{"compound": "a-InGaZnO₄ cooled at a rate of 3 × 10¹² K/s", "system": "Zn atom (bonded to 4 O; 3.66 Å from the defect) at interstitial H (charge -1; as a hydroxyl; nearest metals Ga at 2.6 Å, Ga at 2.6 Å, Zn at 3.1 Å, Zn at 3.1 Å and Zn at 3.2 Å)", "method": "DFT (r2SCAN)", "remark": "such values missed their lab check; a learned potential made the glass; metals trap two of the electrons, and in HSE06 such forms are almost never as stable as charge +1; includes a lasting rearrangement of the glass", "quadrupole coupling C_Q of ⁶⁷Zn [MHz]": 8.9, "field-gradient asymmetry η": 0.80}